Computed values

At the hybrid DFT (HSE06) level, C substituting for N (site 3 of 3) in YSc2N3 (P-3m1) (16.7% C) (remark: doubtful) shows a net spin magnetisation per cell of 0.200 μ_B and a largest single-site spin moment (m<sub>max</sub>) of 0.103 μ_B.
According to DFT (r2SCAN), a neutral Se vacancy in Pb4S3Se (R-3m) (32-atom cell) (remark: doubtful) has a net spin magnetisation per cell of 0.000 μ_B.